Simulation summary

At the PBE+D3(BJ) level, ordered Mg0.5Zn0.5Cl2 [C2/m, No. 12] ((100) in-plane biaxial strain of +1.6%) (remark: doubtful) shows a directionally averaged hole effective mass (harmonic mean) of 2.099 m_0.

According to GGA-PBE, Pb2HfTiO6 [Pmm2, No. 25] (remark: doubtful) has a directionally averaged hole effective mass (harmonic mean) of 0.551 m_0.

According to PW91, Na2HgO2 [I4/mmm] (+2.4% biaxial strain in the (001) plane) (remark: doubtful) has a directionally averaged hole effective mass (harmonic mean) of 1.979 m_0.

At the GGA-PBE level, LaCuS2 [P21/c, No. 14] (under uniaxial strain of -1% in the [010] direction) shows a directionally averaged hole effective mass (harmonic mean) of 0.500 m_0, an energy difference ΔE with respect to the unstrained lattice of 0.655 meV atom⁻¹ and a uniaxial stress (+ tensile, − compressive) of -1.008 GPa.

At the DFT-LDA level, MgCd4S4Se [I-4m2, No. 119] shows a directionally averaged hole effective mass (harmonic mean) of 0.338 m_0.

According to r2SCAN+D3(BJ), Cd5HgS2Se4 [P3m1, No. 156] has a directionally averaged hole effective mass (harmonic mean) of 0.241 m_0.

At the r²SCAN level, ScGaN2 [P3m1] (+5.4% shear strain between [11-20] and [0001]) shows a directionally averaged hole effective mass (harmonic mean) of 0.925 m_0, an energy difference ΔE with respect to the unstrained lattice of 6.712 meV atom⁻¹ and a σ_shear of 3.041 GPa.

Experimentally, unstrained GaAs (F-43m) has a hole mass of 0.48 m_e. At the GGA-PBEsol level, zincblende GaAs (under +3% shear between [110] and [001]) shows a directionally averaged hole effective mass (harmonic mean) of 0.064 m_0, an energy difference ΔE with respect to the unstrained lattice of 3.518 meV atom⁻¹ and a σ_shear of 1.651 GPa.

At the PBE+D3(BJ) level, ordered W0.5Mo0.5Se2 [P-6m2, No. 187] ((0001) in-plane biaxial strain of -1%) shows a directionally averaged hole effective mass (harmonic mean) of 0.953 m_0, an energy difference ΔE with respect to the unstrained lattice of 2.994 meV atom⁻¹ and a mean in-plane stress σ∥ (positive = tensile) of -2.358 GPa.

At the LAK level, ordered Mg0.375Zn0.625O [Pm, No. 6] (remark: doubtful) shows a directionally averaged hole effective mass (harmonic mean) of 1.017 m_0.

At the RPBE level, InAl5P6 [P3m1, No. 156] shows a directionally averaged hole effective mass (harmonic mean) of 0.395 m_0.

In the lab, unstrained SiC (4H, P63mc) shows a hole mass of 1 m_e (density-of-states). At the GGA-PBEsol level, 4H-SiC [P63mc, No. 186] (+3% uniaxial deformation along [0001], cell otherwise fixed) shows a directionally averaged hole effective mass (harmonic mean) of 0.671 m_0.